## Ga3AlP4 (P-43m), Pt on Al's site, an ordered alloy
r²SCAN results
platinum Bader net charge at a total defect charge of +2: -0.24 e
platinum Bader net charge at a total defect charge of -2: -0.42 e
platinum Bader net charge at a total defect charge of -3: -0.55 e